Calculated properties

AlLuSi in Cmcm, No. 63, (110) face, 14.7 Å thick film
functional: r2SCAN+SOC
remark: doubtful: it includes the strain energy of another functional's geometry
surface energy: 1.6 J/m^2